crystal  system  functional  remark  result
amorphous SiO2 with 4.1 OH per nm²  reaction O-H* + MoCl5 → O-MoCl4* + HCl at a full inhibitor layer of dichlorodimethylsilane (bound by SiMe2Cl2 + H* → SiC2H6Cl* + HCl; 2.8 per nm²), 1.45 nm² cell, gas at 10 Pa  transition-state theory on rev-vdW-DF2//r²SCAN+rVV10  not checked against measurements; one patch of a glass that a learned potential made; the slab has a lower form; with estimated vibrations  Arrhenius activation energy of the reaction from the adsorbed state (400 °C) 1.25 eV; log10 of the rate constant of the reaction from the adsorbed state in s⁻¹ (400 °C) 1.4; log10 of the reverse rate constant in s⁻¹ (400 °C) 7.1; log10 of the reaction probability per collision (400 °C) -12.8
(2×1)-reconstructed Si(100) carrying one H on every dimer atom  etch step (*Si)2(*SiH)SiH + H2O(g) + H2O(g) → (*Si)(*SiH)SiH(OH) + *SiH + H2O(g) (H2O breaking the Si-Si back bond, with a second H2O as the proton's relay), 1.18 nm² slab cell  r²SCAN+rVV10  not checked against measurements  co-adsorption energy of both molecules before reaction (negative if bound) -0.66 eV; reaction energy (from the separated reactants to the separated products) -0.06 eV; reaction energy (from the separated reactants to the adsorbed products, before desorption) -0.47 eV; desorption energy of the gaseous product 0.40 eV